Calculated properties

[hybrid DFT (HSE06)] alpha-Ge, Nb on a lattice site, at the measured lattice, charge -1, spin 1, about Td symmetry, nucleus: Nb with 4 Ge at 2.53 Å, part of the defect and with the most spin (remark: transition-metal guests' couplings missed their lab check; the orbital term is left out, and may be large): dipolar ⁹³Nb hyperfine coupling T (A∥ = A_iso + 2T) = 0.00 MHz
[hybrid DFT (HSE06)] wurtzite GaN, Nb dopant on a Ga site, charge 0, spin 1, about C3v symmetry, nucleus: Nb with 4 N at 2.06 to 2.16 Å, part of the defect and with the most spin (remark: transition-metal guests' couplings missed their lab check; the orbital term is left out, and may be large): dipolar ⁹³Nb hyperfine coupling T (A∥ = A_iso + 2T) = 22.3 MHz
[hybrid DFT (HSE06)] β-Ga2O3 (C2/m), Nb on Ga's site, charge +1, spin 1/2, on the Ga site with 6 O at a mean 2.00 Å, about Cs symmetry, nucleus: Nb with 6 O at 1.97 to 2.14 Å, part of the defect and with the most spin (remark: transition-metal guests' couplings missed their lab check; the orbital term is left out, and may be large): dipolar ⁹³Nb hyperfine coupling T (A∥ = A_iso + 2T) = -105 MHz